Calculated properties

r²SCAN on r²SCAN+rVV10 geometries run on fluorinated monoclinic HfO2(001), with 7.6 bridging F per nm², surface O atom (bonded to 2 Hf, and to B of the adsorbate; 0.2 Å below the adsorbate-free surface's top heavy atom) beside reacted B2H6 (rearranged), coverage 0.95 per nm² (remark: one of several forms of this termination; the surface is metastable, as it has a lower form; other products may be lower) finished: Bader charge on O in the ground state = -1.39 e, QTAIM charge of O in the presence of the core hole, including the hole's charge = -0.84 e